First-principles data

DFT-HSE06 gives substitutional Cu on the Zn site in ZnO (zinc oxide) (charge +1, spin 1, about C1 symmetry, nucleus: Zn with 4 O at 1.95 to 2.04 Å, 3.21 Å from the atom with the most spin) a ⁶⁷Zn electric quadrupole coupling e²qQ/h of 12.1 MHz, an asymmetry of the EFG tensor of 0.17, a local spin population from Voronoi analysis of 0.005 electrons, an atomic s spin population ρs (PAW sphere) of -0.002 electrons and a Nd↑ − Nd↓ in the atom's PAW sphere of 0.008 electrons. DD-PBE0 on HSE06 geometries gives a defect pair of substitutional Li on the Zn site and H at an interstitial site in InGaZnO₄ (IGZO) (P2/m) (Ga and Zn ordered in rows, charge +1, spin 1/2, about C1 symmetry, nucleus: Zn with 4 O at 1.93 to 1.98 Å, 2.53 Å from the atom with the most spin) a ⁶⁷Zn electric quadrupole coupling e²qQ/h of -7.35 MHz and a local spin population from Voronoi analysis of 0.007 electrons.